DFT results

near-interfacial (V_O + SH) defect in a-SiO2/a-InGaZnO4 heterostructure model 2, 0.5 Å into the amorphous InGaZnO4 from interface 1 by HISS (remark: one site in one model; shallow levels aren't counted; the passivant doesn't stay bonded at the defect) => q for E_VBM ≤ EF ≤ E_CBM in a-InGaZnO4 1 e